First-principles data

compound  case  functional  remark  Hf 4f7/2 CLS relative to the substrate component [eV]
hydroxylated monoclinic HfO2(-111) surface (2.3 terminal OH/nm², 2.3 bridging OH/nm²)  surface Hf atom (bonded to 6 O, and to I of the adsorbate; 1.8 Å below the adsorbate-free surface's top heavy atom; one of 2 alike) beside intact adsorbed SiI4, surface concentration Γ = 0.76 nm⁻²  HSE06 ΔSCF on r²SCAN+rVV10 geometries  its lab check passed, but had no case like this; partly dissociated, with a bond stretched by over 18%; at best metastable, as a reacted form is lower; less sure for a transition metal in a compound  0.08